Formula & Symmetry & System & Theory & Remark & Result & experimental value \\
\hline
Sc6AlN7 & R-3m & Ge substituting for N (site 1 of 4), 4.76% Ge & r2SCAN+D3(BJ) & doubtful: the moment doesn't fit the electron count, so bands are partly filled on this k-mesh & net spin moment of the cell 0.739 μB; largest spin moment on one atom 0.216 μB & - \\
Sc$_2$FeAu intermetallic & P4/mmm & - & DFT-HSE06 & - & density of states within about 0.4 eV of the Fermi level 0.370 states/eV per atom & - \\
WSi2O6 & C2/c & (001) surface, 4.8 Å film & TASK & - & ionization potential 5.20 eV & - \\
Mg$_2$AuZn$_3$ intermetallic & R$\bar{3}$m & Cd$_\text{Mg}$ defect, 1 in 8 & DFT-r2SCAN & - & substitution energy 0.50 eV & - \\
sodium magnesium aluminum selenide NaMg$_2$AlSe$_4$ & I$\bar{4}$2m & - & MACE-MPA-0 (machine-learned potential) & - & elastic constant C44 20.78 GPa; highest zone-centre vibration of the computed cell 330.7 cm⁻¹; Poisson's ratio (Hill average) 0.353; longitudinal speed of sound in a polycrystal 4.179 km/s; transverse speed of sound in a polycrystal 1.993 km/s; elastic Debye temperature 222.2 K & - \\
Sr3SmRhO6 & R-3c & - & EV93 & - & calculated widest gap near the Fermi level 1.883 eV; calculated gap between filled and empty levels 0.000 eV & - \\
Na$_2$AuBi intermetallic & Cmcm & - & vdW-DF2 & - & calculated widest gap near the Fermi level 0.405 eV; calculated gap between filled and empty levels 0.405 eV & - \\
Sc2InAl3N6 & P-3m1 & neutral Sc-on-Al antisite (site 2 of 2), 48-atom cell & DFT-HSE06 & - & calculated widest gap near the Fermi level 2.303 eV; calculated gap between filled and empty levels 2.303 eV & - \\
Zr$_3$Ru$_3$Ge$_2$Si & P$\bar{6}$2m & - & HISS & - & calculated band gap 0.00 eV & - \\
tantalum ruthenium germanide TaRu$_2$Ge & I4/mmm & (100) slab, 4.1 Å film & r2SCAN+SOC & - & density of states within about 0.2 eV of the Fermi level 0.821 states/eV per atom & - \\
rubidium platinum sulfide RbPt$_2$S$_3$ & R$\bar{3}$m & - & DFT-HSE06 & - & mean electron mass 0.50 electron masses & - \\
MoPtPd intermetallic & - & thin (110)-oriented layer, about 11 Å thick (on the ordered crystal's own axes), with Au for the outermost Pd & SG4 & - & density of states within about 0.2 eV of the Fermi level 0.709 states/eV per atom & - \\
KCuO$_2$ (potassium cuprate(III)) & Cmcm & (100) slab, 6.7 Å film & GAM & - & electron affinity 3.67 eV & - \\
magnesium yttrium oxide MgY$_2$O$_4$ & Imma & Zr$_\text{Y}$ defect (6-fold site), 1 in 8 & DFT-HSE06 & - & calculated widest gap near the Fermi level 5.047 eV; calculated gap between filled and empty levels 0.000 eV & - \\
BaCuCrAs2 & I-4m2, no. 119 & neutral Cr_As, supercell size: 25 atoms, reference: pure elements & PET-OMat-S (machine-learned potential) & - & defect formation energy 3.69 eV & - \\
lithium osmium chloride LiOsCl$_6$ & C2/m & - & rVV10 & - & calculated widest gap near the Fermi level 0.410 eV; calculated gap between filled and empty levels 0.410 eV & - \\
RuIr$_3$Co intermetallic & - & thin (001)-oriented layer, about 10 Å thick (on the ordered crystal's own axes) & DFT-PBEsol & - & net moment 0.25 μB per atom & - \\
C49 zirconium disilicide & - & (100) slab, 5.5 Å film & DFT-HSE06 & - & calculated band gap 0.00 eV & bulk ZrSi2 (Cmcm): band gap = 0 eV (metallic, no gap) \\
Cs2TeO2F4 & C2/m & neutral F vacancy, 36-atom cell & DFT-PBEsol & - & net spin moment of the cell 1 μB; largest spin moment on one atom 0.293 μB & - \\
copper tin telluride Cu$_2$SnTe$_3$ & Cm & Se$_\text{Te}$ defect (next to 3 Cu and 1 Sn), 1 in 15 & PET-OMat-S (machine-learned potential) & - & substitution energy -0.20 eV & - \\
CaH$_4$SeO$_6$ & C2/c & neutral V$_\text{O}$ defect (next to 2 H), 24-atom cell, from the pure elements & DFT-HSE06 & - & defect formation energy 3.56 eV & - \\
hafnium zirconium niobium nitride Hf$_2$ZrNbN$_4$ & P$\bar{6}$m2 & Pb$_\text{Zr}$ defect, 1 in 4 & HSEsol & - & density of states within about 0.4 eV of the Fermi level 0.248 states/eV per atom & - \\
palmierite-type Ba$_3$Nb$_2$O$_8$ & - & - & MACE-MPA-0 (machine-learned potential) & - & energy of formation -3.00 eV per atom & - \\
YNiCu intermetallic & Pmma & neutral Y$_\text{Cu}$ defect, 24-atom cell & DFT-r2SCAN & - & density of states within about 0.4 eV of the Fermi level 0.675 states/eV per atom & - \\
Ni3GeSe4 & I-42m & (100) surface, 13.4 Å film & HISS & - & work function 5.22 eV & - \\
rubidium calcium cadmium fluoride Rb$_2$CaCdF$_6$ & Fm$\bar{3}$m & Hg$_\text{Cd}$ defect, 1 in 4 & DFT-HSE06 & doubtful: it includes the strain energy of another functional's geometry & substitution energy 2.63 eV & - \\
GaAl$_4$P$_4$As & I$\bar{4}$ & Te$_\text{P}$ defect, 1 in 16 & PET-OMat-S (machine-learned potential) & - & substitution energy 0.77 eV & - \\
Nb$_2$RhCo$_2$ intermetallic & P4/mbm & Ni$_\text{Rh}$ defect, 1 in 6 & rev-vdW-DF2 & - & density of states within about 0.4 eV of the Fermi level 0.856 states/eV per atom & - \\
magnesium hafnium zirconium nitride Mg$_3$Hf$_2$ZrN$_6$ & C2/m & - & DFT-r2SCAN & - & energy of formation -1.72 eV per atom & - \\
zirconium titanium molybdenum nitride Zr$_2$Ti$_4$MoN$_7$ & C2/m & - & DFT-HSE06 & - & density of states within about 0.4 eV of the Fermi level 0.348 states/eV per atom & - \\
BaLaAl2O6 & Fm-3m & - & MS-B86bl & - & density of states within about 0.4 eV of the Fermi level 0.623 states/eV per atom & - \\
magnesium lead tin telluride MgPb$_3$Sn$_2$Te$_6$ & P$\bar{1}$ & - & LMBJ & - & calculated widest gap near the Fermi level 0.850 eV; calculated gap between filled and empty levels 0.850 eV & - \\